With RPBE//rev-vdW-DF2, we obtain for the elementary step SiHCl₃* → SiCl₃* + H* on CoSi₂(111) (Si termination) with 1,4-diisopropyl-1,4-diazabutadiene pre-adsorbed at 0.7 per nm² (1.49 nm² cell, iPr-dad: 1,4-diisopropyl-1,4-diazabutadiene) (remark: DFT didn't follow the whole path; the clean surface's cell may differ in width) a transition-state energy relative to that on the clean surface, both referenced to the gas phase of -0.01 eV.

With DD-PBE0 on HSE06 geometries, we obtain for the complex formed by a S-on-N substitution and a B-on-Al substitution in wurtzite aluminum nitride (charge 0, spin 1/2, about Cs symmetry, nucleus: Al with 4 N at 1.90 to 1.93 Å, 3.12 Å from the atom with the most spin, mean of 2 alike) (remark: this charge is never the stable one; the sign means little, as η is near 1) a ²⁷Al nuclear quadrupole coupling constant (NQCC) of -1.51 MHz.

With DFT-r2SCAN, we obtain for the complex formed by a Si-on-Zr substitution and a Nb-on-Zr substitution in monoclinic zirconia (#14) (q = +1, point group C1) an interatomic distance d_Si–O from the defect Si, averaged over 3 adjacent O atoms of 1.659 angstrom and a total spin moment m_spin of 0 μ_B.

With HISS, we obtain for an oxygen vacancy close to the interface between amorphous SiO₂ and (2̄01) β-Ga₂O₃ (3.8 Å into β-Ga₂O₃ from interface 2, site bonded to 3 Ga) (remark: one site in one model; a metastable level in HSE06; the same calculation in HSE06 missed its lab check) a (+2/+1) CTL referenced to the VBM of β-Ga₂O₃ of 3.79 eV and a (+1/0) CTL referenced to the VBM of β-Ga₂O₃ of 3.00 eV.

Calculations on the complex formed by a W-on-Hf substitution and a C-on-O substitution in HZO (#7) (polar orthorhombic phase, Hf and Zr in alternate (001) planes, charge 0, at a 3-fold site of O, C1 symmetry, atom: the defect's C, with 1 W, 1 Hf, 1 Zr and 4 O as neighbours) with DFT-r2SCAN yield a single-atom spring constant k_max along the stiffest direction with all other atoms clamped of 48.0 eV/Å², an on-site force constant along the intermediate principal axis (all other atoms fixed) of 11.6 eV/Å² and a self-force constant along the softest principal axis with the rest of the lattice frozen of 7.00 eV/Å².

Calculations on a freestanding [110]-oriented nanowire, 1.58 nm in diameter, of titanium nitride (#225) (modeled as a periodic Ti₃₁N₃₁ cell of 62 atoms) with DFT-r2SCAN yield a fraction of bulk bonds broken in the ideal cut (bond cutoff 2.54 Å) of 13 % and a proportion of under-coordinated atoms in the unrelaxed, as-cut geometry of 39 %.

With PBEsol on r2SCAN geometries, we obtain for vacancy-assisted Be migration in scandium trialuminide (#221) (substitutional on the Al site, paired with V_Al) (remark: not checked against measurements; activation energies built on it missed their lab check) an Em (3D) of 1.05 eV and a highest transition-state energy among the impurity hops, referenced to the ground-state impurity–vacancy complex of 1.03 eV.

With HSEsol, we obtain for Mg on Ga's site next to Mg on Ga's site in wurtzite GaN (P63mc) (in its lowest form at each charge) (remark: the pair may not be bound; not checked against measurements) a relaxation volume ΔV_rel of the -2 charge state, Fermi energy at the valence band edge of 6.7 Å3, a relaxation volume (charge state -2, electron reservoir at the CBM) of -5.1 Å3, a slope of defect formation energy vs. (001) biaxial tensile strain, charge state -2, Fermi level at VBM of -105 meV/%, a lowest slope of formation energy vs. tensile strain among defect orientations, uniaxial stress along [100], charge -2, Fermi level at the valence band maximum of -36 meV/% and a max. dE_f/dε over orientations (uniaxial stress ∥ [100], tensile ε > 0, q = -2, EF = E_VBM) of -34 meV/%.

Calculations on the reaction Sn-O + NH3 → Sn-NH2 + H-O of one molecule with one Sn-O bond in amorphous SnO2 (at one 2.05 Å bond picked for a low transition state, with the attacked Sn bonded to 5 O, and the leaving O to 3 Sn at angles of 106° and 126° to the bond) with r2SCAN+rVV10 (remark: barely checked against measurements; a learned potential made the glass; other bonds change too; probably about 0.2 eV too low, to judge by coupled cluster on molecules; the search is unsure in glasses with a metal; the attacked bond doesn't fully break) yield a barrier height ΔE‡ relative to the infinitely separated molecule and glass of 0.12 eV.

Calculations on the band of the Si-O stretch of O bonded to two Hf and Si (mixed with the symmetric N-C stretch of CH3 bonded to N; one mode per cell) at the reacting site after the step SiMe2(NMe2)2 → SiMe2(NMe2)* + NMe2* on m-HfO₂(1̄11) surface without adsorbates (slab model with a cell area of 1.3 nm²) with rev-vdW-DF2 (remark: such values missed their lab check in r2SCAN+rVV10; the product may have lower forms) yield a ν̃_harm of 937 cm-1.

With BEEF-vdW on rescaled rev-vdW-DF2 geometries, we obtain for outward migration of H at the tetragonal MoSi₂(110) surface with mixed Mo/Si termination (areal density 1.9 H atoms/nm², from the strongest binding site no more than 2.15 Å below the surface to the strongest one on it) (remark: not checked against measurements) an Ea (overall, without ZPE) of 0.20 eV.

With RPBE ΔSCF on r2SCAN+rVV10 geometries, we obtain for a C atom (in CO; bonded to O, and to 4 W of the surface) of the adsorbed product of the step CCTBA → CO* + C11H10Co2O5* (CCTBA dissociates at its Co-C bond) on clean W(110) (adsorbed at an areal density of 0.88/nm²) (remark: not checked against measurements; the product may have lower forms) a core-level C 1s binding-energy shift (relative to C bonded to O and Co in gaseous CCTBA, a mean over 6 such atoms, after adding the adsorbate-free surface's work function) of -3.51 eV.

Calculations on an MFM capacitor at 0 V (ferroelectric: tetragonal P4mm PbTiO₃ (001), both electrodes: Au (001)) (N = 17 cation planes, PbO-ended film, epitaxially strained fcc Au electrodes, abrupt interfaces, one polar domain) with PBEsol on r2SCAN+rVV10 geometries (remark: the same calculation in r2SCAN+rVV10 missed its lab check; the electrode is strained by up to 5.7%; includes any change in the interface's bonding) yield an n-type SBH difference between polarization states (away from minus toward the electrode) of 1.00 eV.

With DFT-r2SCAN, we obtain for a Ga atom (bonded to 5 O at 1.80 to 2.29 Å) in non-crystalline Ga-Zn oxide of metal composition Ga:Zn = 5:1 (quenched sample no. 3, free of defects) (remark: such values missed their lab check; a learned potential made the glass) a ⁷¹Ga quadrupolar coupling constant C_Q of 27.5 MHz and a quadrupole asymmetry parameter η of 0.06.

With HSE06 + transition-state theory with r2SCAN prefactors, we obtain for an interstitial N2 molecule in amorphous InGaZnO4 (mean over sites beside voids) (remark: a learned potential made the glass; not checked against measurements; a lower hop is often missed; one hop doesn't show how mobile it is) a log10 rate of the lowest-barrier N₂ diffusion hop, in s⁻¹, charge state 0, T = 100 °C of -10.5, a log10 rate of the lowest-barrier N₂ diffusion hop, in s⁻¹, charge state 0, T = 250 °C of -4.0 and a log10 rate of the lowest-barrier N₂ diffusion hop, in s⁻¹, charge state 0, T = 400 °C of -0.4.

With DFT-r2SCAN, we obtain for an H atom (of a hydroxyl; nearest O at 0.995 and 1.68 Å; its O has In at 2.28 Å (which has 6 O), In at 2.36 Å (6 O), In at 2.53 Å (4 O)) at interstitial H (charge -1; as a hydroxyl; nearest metals In at 2.4 Å, In at 2.7 Å, In at 2.7 Å, In at 2.8 Å and Zn at 2.8 Å) in non-crystalline In-Zn oxide of metal composition In:Zn = 2:1 (remark: such values missed their lab check, which had only other elements; a learned potential made the glass; the structure isn't a minimum in HSE06; it may ionize in a larger cell; metals trap two of the electrons, and in HSE06 such forms are almost never as stable as charge +1) a nuclear quadrupole coupling constant C_Q of ²H of 0.204 MHz and a quadrupole asymmetry parameter η of 0.07.

Calculations on a B interstitial in α-tin monoxide with DD-RSH-CAM (remark: this charge state isn't settled) yield a nearest-neighbor B-O distance (charge state +3) of 1.33 angstrom.

Calculations on Rh(acac)(CO)₂(a) → Rh(CH₃C(O)CHC(CH₂)O)(CO)₂(a) + H(a) over Rh(111) with 15.9 nm⁻² of preadsorbed Zn (1.57 nm² cell, acac: acetylacetonate) with harmonic transition-state theory on RPBE//rev-vdW-DF2 (remark: may be too fast, as any rise to the separated fragments isn't counted) yield a log₁₀ of the surface reaction probability per collision from the gas phase at 300 °C of -26.7.

With DFT-PBEsol, we obtain for polar o-HfO₂ with 6.25% of the cations replaced by Y and 1.56% of the O sites left vacant as compensation ((111) thin film, in-plane biaxial strain +1%, one Hf₃₀Y₂O₆₃ quasirandom supercell, homogeneous ferroelectric switching with the path passing through the tetragonal polymorph) (remark: the same calculation in r2SCAN+rVV10 missed its lab check; the tetragonal structure is distorted; real films switch at far lower fields) a forward-switching intrinsic Ec, from the steepest gradient of the energy–polarization path of 14.1 MV/cm and an ideal coercive field from the steepest point of the switching energy profile, backward of 12.2 MV/cm.

Calculations on vacancy-assisted Na migration in vanadium nitride (#187) (on the V sublattice, in a pair with one V vacancy) with PBEsol on r2SCAN geometries (remark: not checked against measurements; a structure wasn't relaxed in its final electronic state) yield a solute–vacancy binding enthalpy at 0 K (positive when the pair is bound) of 0.58 eV.

With RPBE//r2SCAN+rVV10, we obtain for the etch step (*N)(*O)2Si(OH) + H2O(g) → (*N)(*O)Si(OH)2 + *OH (H2O breaking the Si-O back bond) on amorphous Si₂N₂O surface with 1.7 NH₂/nm², 3.4 OH/nm² and 3.4 NH/nm² (initial coordination shell of the reacting Si: 3 O at 1.62, 1.63 and 1.63 Å plus 1 N at 1.71 Å, scissile bond 1.63 Å, supercell area 1.18 nm²) (remark: not checked against measurements; one patch of a glass that a learned potential made; one site of one small amorphous model; the surface is metastable, as it has a lower form) an energy change on adsorption of the intact reactant (negative if bound) of -0.43 eV and a reaction energy E_rxn of product formation at the best site located, referenced to infinitely separated reactants of 0.24 eV.

Calculations on the complex formed by a H interstitial and a vacancy on the O sublattice in zircon-type hafnium silicate (charge -3, atom: O with 1 Si at 1.58 Å and 1 Hf at 1.99 Å, 4.3 Å from the defect) with HSE06 ΔSCF on r2SCAN geometries (remark: such values missed their lab check) yield an O 1s core-level shift (CLS) referenced to the ideal bulk crystal of -1.63 eV.

Calculations on a surface O atom (bonded to 2 Al, and to In of the adsorbate; 0.1 Å above the adsorbate-free surface's top heavy atom) beside reacted InMe3 (split into C2H6In (on O) and CH3 (on Al)) on clean amorphous Al₂O₃ surface (adsorbed at an areal density of 0.90/nm²) with r2SCAN ΔSCF on r2SCAN+rVV10 geometries (remark: its lab check passed, but had no case like this; one small patch, and a learned potential made the glass; other products may be lower) yield a BE(O 1s) relative to E_vac of the surface prior to adsorption (single-line experimental calibration) of 535.99 eV, an O 1s relative binding energy (substrate line set to zero) of -0.88 eV, an initial-state component of the O 1s binding energy shift with respect to the substrate line of -0.62 eV and a final-state (screening) contribution to the O 1s binding energy shift from the substrate line of -0.26 eV.

With LAK ΔSCF on r2SCAN geometries, we obtain for an In atom (with a share of the trapped electrons; neighbours O at 2.18, 2.18, 2.20, 2.20 and 2.47 Å; nearest metal In at 2.89 Å; 1.91 Å from the defect) at an O vacancy (charge 0; the missing O was bonded to 2 In and 2 Zn; nearest metals In at 1.6 Å, In at 1.9 Å, Zn at 2.3 Å, Zn at 2.7 Å and Zn at 2.9 Å) in amorphous In-Ga-Zn oxide (In:Ga:Zn = 5:1:6) (remark: not checked against measurements; a learned potential made the glass) a core-electron binding energy shift ΔCEBE of In 3d from the In mean in the defect-free film of -0.15 eV.